formula	symmetry	method	remark	min. optical phonon freq. at Γ (imag. as negative) [cm^-1]
AuClIRb	R3m	optPBE-vdW	doubtful: it relaxed to a cell whose proportions differ from the given one's by over 8%	47.09